First-principles data

When a free-standing 2D crystal of Ga4 S2 Se1 Te1 is calculated with DFT-r2SCAN, the mean nearest-neighbour distance is 2.398 Å, the separation of the outermost nuclei along the surface normal is 4.999 Å, the lattice parameter a is 3.767 Å, the lattice parameter b is 6.484 Å, the average distance from Se to its 3 nearest neighbors is 2.475 Å and the average distance from Te to its 3 nearest neighbors is 2.619 Å. We ran DFT-r2SCAN on the (101) surface of Ba4SnF10 (I4/m) (10.3 Å film) and found that its mean nearest-neighbour distance is 2.413 Å, its vertical distance between the film's topmost and bottommost nuclei is 10.21 Å and its shortest interatomic distance is 2.107 Å. When the (010) surface of Ga2Al2AsSb3 (Cm) (8.5 Å film) is calculated with DFT-HSE06, the mean nearest-neighbour distance is 2.548 Å, the vertical distance between the film's topmost and bottommost nuclei is 7.157 Å and the shortest interatomic distance is 2.430 Å. We ran DFT-r2SCAN on Mo1 Ta3 W1 (001) (C2/m) (11.1 Å thick) and found that its mean nearest-neighbour distance is 2.672 Å, its vertical distance between the film's topmost and bottommost nuclei is 9.971 Å and its shortest interatomic distance is 2.566 Å. When the (010) surface of MgHg2Te3 (Cc) (13.7 Å film) is calculated with DFT-HSE06, the mean nearest-neighbour distance is 2.776 Å, the vertical distance between the film's topmost and bottommost nuclei is 12.04 Å and the shortest interatomic distance is 2.739 Å. When a sheet of PbO (Pnma) (4 layers) is calculated with r²SCAN+rVV10, the mean nearest-neighbour distance is 2.224 Å, the separation of the outermost nuclei along the surface normal is 20.97 Å and the average layer-to-layer distance is 6.064 Å. When O1 S2 Sb2 (110) (Cmc2_1) (7.4 Å thick) is calculated with DFT-PBEsol, the mean nearest-neighbour distance is 2.173 Å, the vertical distance between the film's topmost and bottommost nuclei is 8.072 Å and the shortest interatomic distance is 1.961 Å. When Cu7 Ni2 (10-10) (P-31m) (11.2 Å thick) is calculated with DFT-r2SCAN, the mean nearest-neighbour distance is 2.444 Å, the vertical distance between the film's topmost and bottommost nuclei is 9.937 Å and the shortest interatomic distance is 2.356 Å. When Al3 Nb2 (110) (C2/m) (9.7 Å thick) is calculated with DFT-r2SCAN, the mean nearest-neighbour distance is 2.679 Å, the vertical distance between the film's topmost and bottommost nuclei is 8.751 Å and the shortest interatomic distance is 2.575 Å. When the (11-20) surface of AgAl7 (R-3m) (7.2 Å film) is calculated with DFT-r2SCAN, the mean nearest-neighbour distance is 2.748 Å, the vertical distance between the film's topmost and bottommost nuclei is 5.843 Å and the shortest interatomic distance is 2.715 Å. When Sb2 Si1 Zr6 (10-10) (P-62m) (6.5 Å thick) is calculated with DFT-r2SCAN, the mean nearest-neighbour distance is 2.790 Å, the vertical distance between the film's topmost and bottommost nuclei is 4.530 Å and the shortest interatomic distance is 2.707 Å. When the (110) surface of Nb4VIr5 (P4/mmm) (6.0 Å film) is calculated with DFT-r2SCAN, the mean nearest-neighbour distance is 2.610 Å, the vertical distance between the film's topmost and bottommost nuclei is 4.287 Å and the shortest interatomic distance is 2.495 Å. When the (100) surface of CaPdAlSi2 (I-4m2) (8.1 Å film) is calculated with DFT-r2SCAN, the mean nearest-neighbour distance is 2.553 Å, the vertical distance between the film's topmost and bottommost nuclei is 6.464 Å and the shortest interatomic distance is 2.355 Å. When Co1 Hf5 Ru4 (101) (P4/mmm) (6.3 Å thick) is calculated with DFT-r2SCAN, the mean nearest-neighbour distance is 2.561 Å, the vertical distance between the film's topmost and bottommost nuclei is 5.519 Å and the shortest interatomic distance is 2.390 Å. When Ge2 Si2 Ta1 W1 (110) (P4/mmm) (9.3 Å thick) is calculated with DFT-r2SCAN, the mean nearest-neighbour distance is 2.581 Å, the vertical distance between the film's topmost and bottommost nuclei is 7.384 Å and the shortest interatomic distance is 2.434 Å. When the (101) surface of Sc2HfRu3 (P4/mmm) (6.0 Å film) is calculated with DFT-r2SCAN, the mean nearest-neighbour distance is 2.609 Å, the vertical distance between the film's topmost and bottommost nuclei is 4.827 Å and the shortest interatomic distance is 2.516 Å. We ran DFT-r2SCAN on the (110) surface of Ti3Fe2Pd (P4/mmm) (6.1 Å film) and found that its mean nearest-neighbour distance is 2.497 Å, its vertical distance between the film's topmost and bottommost nuclei is 4.322 Å and its shortest interatomic distance is 2.365 Å. When a (100)-oriented film of Ba1 Bi1 In3 (thickness of about 7 Å, with substitution of the outermost In by Ga) is calculated with DFT-PBEsol, the mean nearest-neighbour distance is 2.926 Å, the separation of the outermost nuclei along the surface normal is 5.257 Å and the nearest-neighbour separation between a substitutional atom and the host film is 2.855 Å. When the (10-11) surface of MgAg3Ga3 (R-3m) (12.6 Å film) is calculated with DFT-r2SCAN, the mean nearest-neighbour distance is 2.651 Å, the vertical distance between the film's topmost and bottommost nuclei is 9.817 Å and the shortest interatomic distance is 2.576 Å. We ran DFT-HSE06 on La1 O4 Sb1 (001) (C2/c) (10.2 Å thick) and found that its mean nearest-neighbour distance is 2.021 Å, its vertical distance between the film's topmost and bottommost nuclei is 9.534 Å and its shortest interatomic distance is 1.888 Å. When C2 Ce1 Co1 (010) (Cc) (10.4 Å thick) is calculated with DFT-r2SCAN, the mean nearest-neighbour distance is 1.806 Å, the vertical distance between the film's topmost and bottommost nuclei is 9.060 Å and the shortest interatomic distance is 1.350 Å. When Co2 Sc3 Zr2 (001) (C2/m) (7.4 Å thick) is calculated with DFT-r2SCAN, the mean nearest-neighbour distance is 2.480 Å, the vertical distance between the film's topmost and bottommost nuclei is 6.282 Å and the shortest interatomic distance is 2.414 Å. We ran DFT-r2SCAN on the (010) surface of La2ZnRhO6 (P21/c) (8.5 Å film) and found that its mean nearest-neighbour distance is 2.049 Å, its vertical distance between the film's topmost and bottommost nuclei is 7.598 Å and its shortest interatomic distance is 1.914 Å. When Au2 Co1 Zn5 (100) (I4/mmm) (9.8 Å thick) is calculated with DFT-r2SCAN, the mean nearest-neighbour distance is 2.531 Å, the vertical distance between the film's topmost and bottommost nuclei is 8.350 Å and the shortest interatomic distance is 2.387 Å.